DFT results

formula & symmetry & system & functional & remark & result \\
\hline
amorphous SiO$_{2}$ surface bearing 4.1 OH groups per nm² & - & bis(ethylcyclopentadienyl)ruthenium adsorbed on a full inhibitor layer of butyl(dimethylamino)dimethylsilane (bound by SiMe2(nBu)(NMe2) + H* → SiC6H15* + C2H7N; 2.1 per nm²), less one molecule per cell,, 1.45 nm² cell & transition-state theory on rev-vdW-DF2//r²SCAN+rVV10 & not checked against measurements; one patch of a glass that a learned potential made; the slab has a lower form; with estimated vibrations & molecular desorption activation energy from the local Arrhenius slope at 250 °C 0.89 eV; log10 of the first-order rate constant for molecular desorption in s⁻¹ at 150 °C 7.6; log10 of the first-order rate constant for molecular desorption in s⁻¹ at 250 °C 9.7; log10 of the first-order rate constant for molecular desorption in s⁻¹ at 350 °C 11.0 \\
gaseous MoMe(CO) & - & name: carbonyl(methyl)molybdenum & B2GP-PLYP-D3(BJ)//ωB97X-D3(BJ) & not checked against measurements & ionisation energy (vertical) 7.64 eV; adiabatic ionisation energy 6.80 eV; vertical first electron affinity 0.57 eV \\
gas-phase reaction GaMe2(NHtBu) → GaMe2(NH2) + Me2C=CH2 & - & - & transition-state theory on CCSD(T)//PBE0-D3(BJ) & not checked against measurements & log10 of the high-pressure-limit unimolecular rate constant k∞ in s⁻¹ at 200 °C -19.4; log10 of the high-pressure-limit unimolecular rate constant k∞ in s⁻¹ at 300 °C -13.7; log10 of the high-pressure-limit unimolecular rate constant k∞ in s⁻¹ at 400 °C -9.6 \\
interstitial C at the 52.2° Σ75 asymmetric GB in bcc Mo with (3 $\bar{4}$ 0)/(2 $\bar{1}$1 10) planes & - & site ranked 2 of 140 from the most stable by a learned potential, 0.67 solute atoms per nm² & r²SCAN + Landauer transport & this method missed its lab check on pure metals' clean boundaries & increase in resistance-area product over the clean boundary 0.014 fΩ m²; specific resistance 0.958 fΩ m²; electron reflection coefficient R (mean), (3 $\bar{4}$ 0) side incidence 53.4 %; electron reflection coefficient R (mean), (2 $\bar{1}$1 10) side incidence 52.7 %; area-normalized Landauer conductance 0.5532 ×10¹⁵ S/m² \\
Cp adsorbed on Si-terminated IrSi(011) (axes b < a < c) & - & - & RPBE//rev-vdW-DF2 & the same calculation in rev-vdW-DF2 missed its lab check & formation energy referenced to gas-phase CH$_{4}$ and H$_{2}$ 6.39 eV \\
CH$_{3}$OH(a) → CH$_{3}$O(a) + H(a) on CoAl(110)-Al/Co & - & - & harmonic transition-state theory on optB88-vdW//rev-vdW-DF2 & the same calculation in rev-vdW-DF2 missed its lab check on barriers & log10(k$_{f}$/s⁻¹) at 200 °C 9.5; log10(k$_{f}$/s⁻¹) at 300 °C 10.0; log10(k$_{f}$/s⁻¹) at 400 °C 10.4; log10 of the backward rate constant in site⁻¹ s⁻¹ at 300 °C and unit coverages -0.8; log10 of the fraction of gas-phase collisions with the surface that lead to reaction at 300 °C -0.6 \\
SiO2 on GaN(1-100) & - & O atom (bonded to 2 Si at 1.60 to 1.61 Å with an angle of 147°; 5.7 Å into the amorphous SiO2 from the interface) in a stack & HSE06 ΔSCF & atoms' shifts narrowly missed their lab check; one small model of the interface & ΔE$_{B}$(O 1s) referenced to the average line position inside the a-SiO$_{2}$ layer -0.15 eV \\
β-silicon nitride & - & Nb on the Si site (NbSi), charge +1 & HSE & its small supercell probably lowers the symmetry & d(Nb–N) for the 2 closest N atoms 1.90 Å; harmonic niobium–nitrogen stretch constant for the 2 closest nitrogen atoms 22.2 eV/Å²; distance from Nb to each of its 3rd to 4th closest N neighbors 1.91 Å; Nb–N stretching force constant for the 3rd to 4th nearest N atoms 20.5 eV/Å² \\
SrRh2As2 & I4/mmm & r2SCAN structure & GGA-PBEsol & - & ⟨v$_{F}$⟩ 5.10 ×10⁵ m/s \\
wurtzite-structure GaN with 4.17% of its cation sites occupied by Dy & - & stress-free, one quasi-random Ga46Dy2N48 cell & DFT-LDA & not checked against measurements & ε$_{⊥}$^S (static, E ⊥ c) 10.00; clamped static relative permittivity along the c axis 11.09 \\
COH adsorbed on Al-terminated Al3Ti(110) & - & - & optB88-vdW//rev-vdW-DF2 & the same calculation in rev-vdW-DF2 missed its lab check & ΔE$_{f}$ (vs. CH$_{4}$(g), H$_{2}$O(g), H$_{2}$(g)) 2.05 eV \\
aqueous conversion of [Ni(C6H4O2)(H2O)4] (octahedral, triplet, ligand bound by 2 phenolic O) to [Ni(C6H5O2)(OH)(H2O)4] (octahedral, triplet, ligand bound by 1 phenolic O, protonated at phenolic O) & - & balanced by liquid water; ligand, in any protonation state: catecholate & PBE0-D3(BJ)/SMD//B3LYP-D4 with no outer waters & not checked against measurements; a structure keeps a stray imaginary mode & change in standard Gibbs free energy at 25 °C 29.4 kJ mol⁻¹ \\